Calculations on Pt3TeSe5 (P3m1, no. 156) (under biaxial strain of +0.8% in the (0001) plane) with rev-vdW-DF2 yield an energy relative to the unstrained cell of 1.417 meV/atom and a mean in-plane stress, positive in tension of 1.290 GPa.